VRh6Sb (space group P4/mmm) | r2SCAN | 11 component of the elastic stiffness tensor in Voigt notation 388 GPa | 12 component of the elastic stiffness tensor in Voigt notation 186 GPa | 13 component of the elastic stiffness tensor in Voigt notation 178 GPa | 33 component of the elastic stiffness tensor in Voigt notation 358 GPa | 44 component of the elastic stiffness tensor in Voigt notation 137 GPa | 66 component of the elastic stiffness tensor in Voigt notation 172 GPa
Zr3RuO (space group Cmcm, orthorhombic) | r2SCAN | 11 component of the elastic stiffness tensor in Voigt notation 294 GPa | 12 component of the elastic stiffness tensor in Voigt notation 119 GPa | 13 component of the elastic stiffness tensor in Voigt notation 98.3 GPa | 22 component of the elastic stiffness tensor in Voigt notation 243 GPa | 23 component of the elastic stiffness tensor in Voigt notation 128 GPa | 33 component of the elastic stiffness tensor in Voigt notation 277 GPa
Ag5ZnAl6 (space group C2/m, monoclinic) | r2SCAN | 44 component of the elastic stiffness tensor in Voigt notation 35.6 GPa | 55 component of the elastic stiffness tensor in Voigt notation 35.5 GPa | 66 component of the elastic stiffness tensor in Voigt notation 20.9 GPa | 15 component of the elastic stiffness tensor in Voigt notation 11.9 GPa | 25 component of the elastic stiffness tensor in Voigt notation -13.9 GPa | 35 component of the elastic stiffness tensor in Voigt notation -3.3 GPa
BaMgSi (space group Pnma) | r2SCAN | 44 component of the elastic stiffness tensor in Voigt notation 39.1 GPa | 55 component of the elastic stiffness tensor in Voigt notation 21.3 GPa | 66 component of the elastic stiffness tensor in Voigt notation 36.6 GPa
Nb3Mn5Co3Al (space group P3m1) | r2SCAN | 11 component of the elastic stiffness tensor in Voigt notation 271 GPa | 12 component of the elastic stiffness tensor in Voigt notation 71.2 GPa | 13 component of the elastic stiffness tensor in Voigt notation 71.2 GPa | 33 component of the elastic stiffness tensor in Voigt notation 320 GPa | 44 component of the elastic stiffness tensor in Voigt notation 75.4 GPa | 14 component of the elastic stiffness tensor in Voigt notation -0.1 GPa
ZnVO3 (space group P-1, triclinic) | r²SCAN+U | 11 component of the elastic stiffness tensor in Voigt notation 141 GPa | 12 component of the elastic stiffness tensor in Voigt notation 29.8 GPa | 13 component of the elastic stiffness tensor in Voigt notation 44.7 GPa | 22 component of the elastic stiffness tensor in Voigt notation 115 GPa | 23 component of the elastic stiffness tensor in Voigt notation 47.0 GPa | 33 component of the elastic stiffness tensor in Voigt notation 92.6 GPa
Mg6AgIn5 (space group Cmmm, orthorhombic) | r2SCAN | 44 component of the elastic stiffness tensor in Voigt notation 13.5 GPa | 55 component of the elastic stiffness tensor in Voigt notation 13.7 GPa | 66 component of the elastic stiffness tensor in Voigt notation 21.8 GPa
Na5H29I2O24 (space group P-1) | r²SCAN+rVV10 | 44 component of the elastic stiffness tensor in Voigt notation 7.4 GPa | 55 component of the elastic stiffness tensor in Voigt notation 11.4 GPa | 66 component of the elastic stiffness tensor in Voigt notation 10.3 GPa | 14 component of the elastic stiffness tensor in Voigt notation 0.2 GPa | 15 component of the elastic stiffness tensor in Voigt notation -2.0 GPa | 16 component of the elastic stiffness tensor in Voigt notation 4.4 GPa
C4H10CdN6OS2 (space group P2/c, monoclinic) | r²SCAN+rVV10 | 11 component of the elastic stiffness tensor in Voigt notation 30.8 GPa | 12 component of the elastic stiffness tensor in Voigt notation 11.3 GPa | 13 component of the elastic stiffness tensor in Voigt notation 22.0 GPa | 22 component of the elastic stiffness tensor in Voigt notation 17.9 GPa | 23 component of the elastic stiffness tensor in Voigt notation 9.9 GPa | 33 component of the elastic stiffness tensor in Voigt notation 41.1 GPa
La8PtAg2 (space group C2/m, monoclinic) | r2SCAN | 11 component of the elastic stiffness tensor in Voigt notation 58.7 GPa | 12 component of the elastic stiffness tensor in Voigt notation 27.5 GPa | 13 component of the elastic stiffness tensor in Voigt notation 30.1 GPa | 22 component of the elastic stiffness tensor in Voigt notation 55.8 GPa | 23 component of the elastic stiffness tensor in Voigt notation 34.5 GPa | 33 component of the elastic stiffness tensor in Voigt notation 55.0 GPa
Cs2MnV2O6Br2 (space group Cmm2, orthorhombic) | r²SCAN+U | 11 component of the elastic stiffness tensor in Voigt notation 68.4 GPa | 12 component of the elastic stiffness tensor in Voigt notation 32.2 GPa | 13 component of the elastic stiffness tensor in Voigt notation 14.9 GPa | 22 component of the elastic stiffness tensor in Voigt notation 89.4 GPa | 23 component of the elastic stiffness tensor in Voigt notation 29.2 GPa | 33 component of the elastic stiffness tensor in Voigt notation 19.5 GPa
bradaczekite (NaCu4(AsO4)3) | r2SCAN | 46 component of the elastic stiffness tensor in Voigt notation 7.5 GPa
Sr3La3Si4 (space group Amm2, orthorhombic) | r2SCAN | 11 component of the elastic stiffness tensor in Voigt notation 88.8 GPa | 12 component of the elastic stiffness tensor in Voigt notation 27.8 GPa | 13 component of the elastic stiffness tensor in Voigt notation 23.0 GPa | 22 component of the elastic stiffness tensor in Voigt notation 103 GPa | 23 component of the elastic stiffness tensor in Voigt notation 21.4 GPa | 33 component of the elastic stiffness tensor in Voigt notation 94.7 GPa
CaNiIrGa2 (space group I-4m2) | r2SCAN | 11 component of the elastic stiffness tensor in Voigt notation 146 GPa | 12 component of the elastic stiffness tensor in Voigt notation 72.8 GPa | 13 component of the elastic stiffness tensor in Voigt notation 81.7 GPa | 33 component of the elastic stiffness tensor in Voigt notation 153 GPa | 44 component of the elastic stiffness tensor in Voigt notation 46.9 GPa | 66 component of the elastic stiffness tensor in Voigt notation 64.2 GPa
Cs2Mg(SCN)4·2H2O (space group C2/c) | r²SCAN+rVV10 | 11 component of the elastic stiffness tensor in Voigt notation 40.4 GPa | 12 component of the elastic stiffness tensor in Voigt notation 12.6 GPa | 13 component of the elastic stiffness tensor in Voigt notation 12.0 GPa | 22 component of the elastic stiffness tensor in Voigt notation 44.7 GPa | 23 component of the elastic stiffness tensor in Voigt notation 9.6 GPa | 33 component of the elastic stiffness tensor in Voigt notation 27.3 GPa
Ca4Mg3Cu2 (space group C2/m, monoclinic) | r2SCAN | 46 component of the elastic stiffness tensor in Voigt notation -2.3 GPa
La2YHfAs4 (space group P2/m, monoclinic) | r²SCAN+rVV10 | 11 component of the elastic stiffness tensor in Voigt notation 158 GPa | 12 component of the elastic stiffness tensor in Voigt notation 44.2 GPa | 13 component of the elastic stiffness tensor in Voigt notation 62.9 GPa | 22 component of the elastic stiffness tensor in Voigt notation 156 GPa | 23 component of the elastic stiffness tensor in Voigt notation 63.1 GPa | 33 component of the elastic stiffness tensor in Voigt notation 147 GPa
C24H22Cu2I2N4 (space group P-1, triclinic) | r²SCAN+rVV10 | 44 component of the elastic stiffness tensor in Voigt notation 12.6 GPa | 55 component of the elastic stiffness tensor in Voigt notation 7.4 GPa | 66 component of the elastic stiffness tensor in Voigt notation 6.9 GPa | 14 component of the elastic stiffness tensor in Voigt notation -0.2 GPa | 15 component of the elastic stiffness tensor in Voigt notation 2.8 GPa | 16 component of the elastic stiffness tensor in Voigt notation 1.4 GPa
PrSbO4 (space group P21/c, monoclinic) | r2SCAN | 44 component of the elastic stiffness tensor in Voigt notation 63.6 GPa | 55 component of the elastic stiffness tensor in Voigt notation 48.1 GPa | 66 component of the elastic stiffness tensor in Voigt notation 57.0 GPa | 15 component of the elastic stiffness tensor in Voigt notation 28.3 GPa | 25 component of the elastic stiffness tensor in Voigt notation 28.8 GPa | 35 component of the elastic stiffness tensor in Voigt notation 46.7 GPa
Ba2InSn3 (space group Cm, monoclinic) | r2SCAN | 46 component of the elastic stiffness tensor in Voigt notation -4.7 GPa
Ca2CoHfO6 (space group P21/c, monoclinic) | r²SCAN+U | 46 component of the elastic stiffness tensor in Voigt notation 4.4 GPa
EuNi2P4 (space group Fddd) | r2SCAN | 11 component of the elastic stiffness tensor in Voigt notation 200 GPa | 12 component of the elastic stiffness tensor in Voigt notation 70.8 GPa | 13 component of the elastic stiffness tensor in Voigt notation 69.4 GPa | 22 component of the elastic stiffness tensor in Voigt notation 182 GPa | 23 component of the elastic stiffness tensor in Voigt notation 86.7 GPa | 33 component of the elastic stiffness tensor in Voigt notation 209 GPa
K2LiInAs2 (space group Cmce) | r²SCAN+rVV10 | 11 component of the elastic stiffness tensor in Voigt notation 63.0 GPa | 12 component of the elastic stiffness tensor in Voigt notation 16.7 GPa | 13 component of the elastic stiffness tensor in Voigt notation 12.0 GPa | 22 component of the elastic stiffness tensor in Voigt notation 47.7 GPa | 23 component of the elastic stiffness tensor in Voigt notation 17.2 GPa | 33 component of the elastic stiffness tensor in Voigt notation 61.8 GPa
Y4Rh2Pd (space group R-3m) | r2SCAN | 11 component of the elastic stiffness tensor in Voigt notation 131 GPa | 12 component of the elastic stiffness tensor in Voigt notation 63.9 GPa | 13 component of the elastic stiffness tensor in Voigt notation 72.8 GPa | 33 component of the elastic stiffness tensor in Voigt notation 113 GPa | 44 component of the elastic stiffness tensor in Voigt notation 48.1 GPa | 14 component of the elastic stiffness tensor in Voigt notation 18.1 GPa
BaEr2NiO5 (space group Immm, orthorhombic) | r²SCAN+U | 44 component of the elastic stiffness tensor in Voigt notation 65.2 GPa | 55 component of the elastic stiffness tensor in Voigt notation 108 GPa | 66 component of the elastic stiffness tensor in Voigt notation 48.9 GPa
Sr2Ir2Si (space group C2/c, monoclinic) | r2SCAN | 11 component of the elastic stiffness tensor in Voigt notation 143 GPa | 12 component of the elastic stiffness tensor in Voigt notation 77.4 GPa | 13 component of the elastic stiffness tensor in Voigt notation 80.9 GPa | 22 component of the elastic stiffness tensor in Voigt notation 112 GPa | 23 component of the elastic stiffness tensor in Voigt notation 61.1 GPa | 33 component of the elastic stiffness tensor in Voigt notation 149 GPa
Sr2Ir5Ga4 (space group Fmmm, orthorhombic) | r2SCAN | 44 component of the elastic stiffness tensor in Voigt notation 55.9 GPa | 55 component of the elastic stiffness tensor in Voigt notation 70.7 GPa | 66 component of the elastic stiffness tensor in Voigt notation 50.2 GPa
Ta4W (space group I4/m) | r2SCAN | 11 component of the elastic stiffness tensor in Voigt notation 320 GPa | 12 component of the elastic stiffness tensor in Voigt notation 165 GPa | 13 component of the elastic stiffness tensor in Voigt notation 169 GPa | 33 component of the elastic stiffness tensor in Voigt notation 326 GPa | 44 component of the elastic stiffness tensor in Voigt notation 74.4 GPa | 66 component of the elastic stiffness tensor in Voigt notation 77.2 GPa
TlPuTe2 (space group R-3m, rhombohedral) | r²SCAN+rVV10 | 11 component of the elastic stiffness tensor in Voigt notation 53.4 GPa | 12 component of the elastic stiffness tensor in Voigt notation 19.6 GPa | 13 component of the elastic stiffness tensor in Voigt notation 26.0 GPa | 33 component of the elastic stiffness tensor in Voigt notation 50.3 GPa | 44 component of the elastic stiffness tensor in Voigt notation 26.6 GPa | 14 component of the elastic stiffness tensor in Voigt notation 12.7 GPa
Sc3Ti2NbN6 (space group C2/m) | r2SCAN | 44 component of the elastic stiffness tensor in Voigt notation 192 GPa | 55 component of the elastic stiffness tensor in Voigt notation 191 GPa | 66 component of the elastic stiffness tensor in Voigt notation 182 GPa | 15 component of the elastic stiffness tensor in Voigt notation -20.3 GPa | 25 component of the elastic stiffness tensor in Voigt notation 19.5 GPa | 35 component of the elastic stiffness tensor in Voigt notation -0.1 GPa
Ag2CuP2O7 (space group C2/c) | r2SCAN | 46 component of the elastic stiffness tensor in Voigt notation -3.5 GPa
K4PbO4 (space group P-1, triclinic) | r2SCAN | 11 component of the elastic stiffness tensor in Voigt notation 63.0 GPa | 12 component of the elastic stiffness tensor in Voigt notation 26.0 GPa | 13 component of the elastic stiffness tensor in Voigt notation 25.6 GPa | 22 component of the elastic stiffness tensor in Voigt notation 56.9 GPa | 23 component of the elastic stiffness tensor in Voigt notation 28.5 GPa | 33 component of the elastic stiffness tensor in Voigt notation 49.2 GPa